Computed values

the RbVBr$_3$ (10$\bar{1}$0) surface in P6$_3$/mmc (19.0 Å thick layer) was studied in r2SCAN, where its largest local magnetic moment (spin contribution) equals 2.660 Bohr magnetons.

Within HSE06, the TaCoCuAl (1 1 0) surface in P4mm (9.9 Å thick layer) is found to have a work function of 4.43 eV.

Within r2SCAN+SOC, Ta substituting for Hf in Be17Hf2 in R-3m (1 in 4) is found to have a DOS within ~0.4 eV of E$_F$ of 0.150 states/eV per atom.

Sb substituting for Te in Cd3HgSe2Te2 in Cmm2 (1 in 8) was studied in HSE06, where its calculated largest energy gap near the Fermi level equals 0.651 eV and its calculated electronic gap between occupied and empty levels equals 0.000 eV.

the RaCrS$_2$ (0 0 1) surface in P4/nmm (9.1 Å thick layer) was studied in r2SCAN, where its surface energy equals 0.35 J m⁻².

the Ba$_4$BiI$_5$ (1 0 0) surface in Immm (10.3 Å thick layer) was studied in BEEF-vdW, where its electron affinity equals 2.79 eV.

A neutral Ga vacancy in ScPtGa in P-6m2 (36-atom cell, from the pure elements) was studied in PET-OMAD-S (machine-learned potential), where its formation enthalpy equals 2.13 eV.

A neutral vacant Ti site in TiNi$_2$Ga in P4/mmm (32-atom supercell, referenced to the pure elements) was studied in HSE06 (remark: doubtful: it includes the strain energy of another functional's geometry), where its formation enthalpy equals 2.67 eV.

the CoNiAs (10$\bar{1}$0) surface in P$\bar{6}$2m (15.6 Å thick layer) was studied in r2SCAN, where its mean nearest-neighbour distance equals 2.292 Å, its slab thickness between the outermost nuclei equals 14.09 Å and its separation of the closest pair of atoms equals 2.233 Å.

Within PBEsol, the (100) surface of BeZnSn2As4 in I-4 (5.7 Å film) is found to have a surface energy of 0.77 J m⁻².

Within PBEsol, neutral interstitial Mo in VMo$_2$CrO$_6$ in R3 (40-atom simulation cell) is found to have a maximum host-atom displacement of 0.185 Å.

A Pb atom occupying a Sn lattice site (site 1 of 3) in ordered Sn$_{0.3}$Ge$_{0.6}$Si$_{0.1}$ in Cm (1-in-9 replacement) was studied in LDA, where its DOS within ~0.4 eV of E$_F$ equals 0.061 states/eV per atom.

the HfPd$_2$P$_2$ (11$\bar{2}$0) surface in P$\bar{3}$m1 (7.8 Å thick layer) was studied in optB88-vdW, where its DOS within ~0.2 eV of E$_F$ equals 0.547 states/eV per atom.

Within r2SCAN+SOC, a neutral Ag-on-Pd antisite in ZrPdAg in P63/mmc (36-atom cell) is found to have a DOS within ~0.4 eV of E$_F$ of 0.682 states/eV per atom.

Within SevenNet-0 (machine-learned potential), In$_2$MnZr$_2$S$_6$ in C2/m (remark: not the ground state; without LO-TO splitting) is found to have a highest Γ-point phonon frequency of 287 cm⁻¹.

Within SG4, the WMo$_2$Si$_6$ (0 1 0) surface in Fmmm (7.8 Å thick layer) (remark: doubtful: it includes the strain energy of another functional's geometry) is found to have a surface energy of 2.79 J m⁻².

A Sb atom occupying a Cd lattice site (site 1 of 2) in ordered Cd$_{0.75}$Zn$_{0.25}$Te in I$\bar{4}$2m (1-in-12 replacement) was studied in r2SCAN, where its unit-cell edge length a equals 6.555 Å, its lattice constant c equals 12.67 Å, its ⟨d$_{NN}$⟩ (dopant site, 4-fold coordination) equals 3.037 Å and its change in cell volume per atom equals 1.719 %.

Within HSEsol, a Ni atom occupying an Al lattice site (site 1 of 6) in ordered Ta$_{0.25}$Nb$_{0.75}$Al$_3$ in P2/m (1-in-24 replacement) is found to have a DOS within ~0.4 eV of E$_F$ of 0.218 states/eV per atom, a spin polarization near the Fermi level of -2.95 %, a total spin magnetic moment of the cell of 1.133 Bohr magnetons and a largest local magnetic moment (spin contribution) of 0.922 Bohr magnetons.

Neutral antisite Mg on the In sublattice in Mg$_3$Pd$_4$In$_2$ in P$\bar{3}$m1 (36-atom supercell, referenced to the pure elements) was studied in r2SCAN, where its formation enthalpy equals 0.01 eV.

An Au atom occupying a Mg lattice site in MgLaSn$_2$ in I$\bar{4}$2m (1-in-8 replacement) was studied in BLYP, where its DOS within ~0.4 eV of E$_F$ equals 0.366 states/eV per atom.

Within LDA, the Sc$_3$Zn$_4$Si$_2$ (10$\bar{1}$0) surface in P$\bar{6}$2m (11.1 Å thick layer) is found to have a work function of 3.20 eV.

A Zn atom occupying a Cu lattice site in ordered CuIn$_{0.5}$Al$_{0.5}$S$_2$ in I$\bar{4}$2m (1-in-8 replacement) was studied in r2SCAN, where its calculated largest energy gap near the Fermi level equals 0.738 eV and its calculated electronic gap between occupied and empty levels equals 0.000 eV.

Within r2SCAN, a neutral Hg vacancy (site 2 of 3) in Hg5O4Br2 in Ibam (44-atom cell, from the pure elements) (remark: doubtful: it includes the strain energy of another functional's geometry) is found to have a formation enthalpy of 3.63 eV.

Pd substituting for Nb in NbS in P3m1 (1 in 18) was studied in r2SCAN+SOC, where its DOS within ~0.4 eV of E$_F$ equals 0.528 states/eV per atom.